Calculated properties

pristine (-111) facet of m-HfO2, surface Hf atom (bonded to 7 O, and to Cl of the adsorbate; 1.5 Å below the adsorbate-free surface's top heavy atom) beside the adsorbed product of the step HfCl3* → HfCl2* + Cl* (earlier: HfCl4 dissociates at its bond to Cl), 0.76 nm⁻² coverage by r²SCAN ΔSCF on r²SCAN+rVV10 geometries (remark: its lab check passed, but had no case like this; the product may have lower forms; less sure for a transition metal in a compound) -> Hf 4f7/2 chemical shift referenced to the substrate's own Hf 4f7/2 line 0.04 eV, initial-state term of ΔEB(Hf 4f7/2) relative to the substrate line 0.01 eV, final-state relaxation term in BE(Hf 4f7/2) − BE(substrate Hf 4f7/2) 0.03 eV
low-cristobalite SiO2 (101) facet terminated by single silanols at 4.9/nm², Hf atom (in a molecule with no bond to the surface; bonded to O and 11 C) of intact adsorbed Hf(MeCp)2Me(OMe), 0.61 nm⁻² coverage by r²SCAN ΔSCF on r²SCAN+rVV10 geometries (remark: not checked against measurements; less sure for a transition metal in a compound) -> core-level Hf 4f7/2 binding-energy shift (relative to Hf bonded to O and 11 C in gaseous Hf(MeCp)2Me(OMe)) 0.34 eV, initial-state part of the Hf 4f7/2 shift (relative to Hf bonded to O and 11 C in gaseous Hf(MeCp)2Me(OMe)) 0.89 eV, final-state (screening) part of the Hf 4f7/2 shift (relative to Hf bonded to O and 11 C in gaseous Hf(MeCp)2Me(OMe)) -0.55 eV